Computed values

| Formula | Symmetry | Method | Remark | Formation energy [eV per atom] |
|---|---|---|---|---|
| Ta8 W1 | I4/mmm, no. 139 | PET-OMAD-S (machine-learned potential) | - | -0.01 |
| Ir2 Ni1 Zr1 | P4/mmm, no. 123 | PET-OMat-S (machine-learned potential) | - | -0.64 |
| Mg2Y3Au2AgIn | Amm2 | r2SCAN meta-GGA | - | -0.67 |
| Zr6TiBi2 | P-62m | HSE06 hybrid DFT | - | -0.32 |
| C5 Ta1 Ti4 | I4/m, no. 87 | HSE06 hybrid DFT | doubtful: it includes the strain energy of another functional's geometry | -1.02 |
| Al5 Mn1 Rh6 | Cmmm, no. 65 | HSE06 hybrid DFT | doubtful: it includes the strain energy of another functional's geometry | -1.27 |
| Y6In5Ga | Cmmm | r2SCAN meta-GGA | - | -0.62 |
| Hf1 Se2 Ta1 Te2 | Cm, no. 8 | optB86b-vdW | doubtful: it includes the strain energy of another functional's geometry | -0.79 |
| Ac2 H4 S2 Sr1 | I4/mmm, no. 139 | r2SCAN+SOC | - | -1.43 |
| Fe4Si7Ge | Imm2 | WC | doubtful: it includes the strain energy of another functional's geometry | -0.21 |
| ordered Sc₂Ga₀.₅Al₀.₅N | P6̄m2, no. 187 | HSE06 hybrid DFT | doubtful: it includes the strain energy of another functional's geometry | -1.27 |
| As7 P1 Sc3 Y5 | R3m, no. 160 | PET-OMAD-S (machine-learned potential) | - | -1.52 |
| As2 S1 Sc3 | C2/c, no. 15 | TM | doubtful: it includes the strain energy of another functional's geometry | -1.66 |
| Cu2 Ni3 Pd1 Sn2 | Pn3̄m, no. 224 | SCAN+rVV10 | doubtful: it includes the strain energy of another functional's geometry | -0.14 |
| tetragonal Heusler Rh₂CoSb | - | PET-OMat-S (machine-learned potential) | - | -0.16 |
| Ir1 Mg1 Sc1 Zr1 | F4̄3m, no. 216 | SCAN+rVV10 | doubtful: it includes the strain energy of another functional's geometry | -0.59 |